* W2RuZr3Si3 (space group Amm2): GGA-PBE net magnetic moment μ 0.0 μ_B/atom
* Fe2SeTe (space group P4mm), ultrathin sheet, 1-layer-thick film: DFT-LDA net magnetic moment μ 1.1 μ_B/atom
* Co3Fe2 (001) (space group I4/mmm), film thickness 21.3 Å: GGA-PBE net magnetic moment μ 2.1 μ_B/atom
* Mn2BaSb2 (101) (space group I4/mmm), film thickness 4.2 Å: DFT-LDA (remark: not the ground state) net magnetic moment μ 1.3 μ_B/atom
* NiFe3As2 (space group Pmn21): r2SCAN meta-GGA net magnetic moment μ 1.0 μ_B/atom
* pyrolusite (MnO2), (100) surface, film thickness 8.9 Å: GGA-PBE (remark: not the ground state) net magnetic moment μ 1.0 μ_B/atom
* L10 NiFe (space group P4/mmm): DFT-LDA net magnetic moment μ 1.5 μ_B/atom; vs experiment: Fe0.5Ni0.5 (alloy, Fm-3m): saturation moment per atom 1.56 μB (single crystal, 300 K, disordered, volume magnetization)
* RuTiCa2Ba2O8 (space group Amm2): HSE06 hybrid DFT net magnetic moment μ 0.1 μ_B/atom
* NiFe2Mn (space group P4mm): r2SCAN meta-GGA net magnetic moment μ 2.5 μ_B/atom
* MnCoLuSi2 (100) (space group I-4m2), film thickness 7.7 Å: GGA-PBE net magnetic moment μ 0.5 μ_B/atom
* CoTi, (110) film, about 8 Å thick, with Pt for the outermost Ti: DFT-LDA net magnetic moment μ 0.5 μ_B/atom
* FePdSn2Pb2 (space group C2): GGA-PBEsol net magnetic moment μ 0.3 μ_B/atom